β-gallia, vanadium replacing Ga, charge +1, spin 1/2, on the Ga site with 6 O at a mean 2.00 Å, about Cs symmetry, nucleus: Ga with 4 O at 1.82 to 1.87 Å, 3.32 Å from the atom with the most spin, mean of 2 alike | r²SCAN on HSE06 geometries | nuclear quadrupole coupling constant (NQCC) of gallium-69: 17.0 MHz | Voronoi atomic spin population ρ: 0.005 electrons
gallium(III) nitride (GaN), Li replacing Ga paired with a Li interstitial defect, charge 0, spin 1/2, about Cs symmetry, nucleus: Ga with 4 N at 1.91 to 1.97 Å and 1 Li at 2.62 Å, 1.97 Å from the atom with the most spin, mean of 2 alike | PBEsol on HSE06 geometries | nuclear quadrupole coupling constant (NQCC) of gallium-69: 14.2 MHz | Voronoi atomic spin population ρ: 0.000 electrons